PBEsol predicts that a neutral Co-site vacancy (V$_{Co}$) in intermetallic CoAg (R$\bar{3}$m, No. 166) (32-atom cell, Co-rich) has a formation energy of 0.63 eV.
rev-vdW-DF2 predicts that a free-standing 2D crystal of tungsten chromium oxide WCrO$_6$ (P4/n, No. 85) (1 layer) has an avg. NN distance r$_{NN}$ of 1.721 angstrom, a thickness t measured between outermost atomic centres of 8.457 angstrom and an a-axis length of 4.933 angstrom.
HSE06@PBE predicts that the B1 sodium bromide(110) surface (12.6 Å film) has a theoretical direct band gap of 4.805 eV. Experimentally, bulk NaBr (Fm-3m) has a band gap of 7.7 eV (single crystal).
HSE06@PBE gives the zinc tantalate(001) surface (C2, No. 5) (11.7 Å film) a theoretical band gap of 5.61 eV. When bulk ZnTa2O6 (Pbcn) is measured, the band gap is 4.36 eV.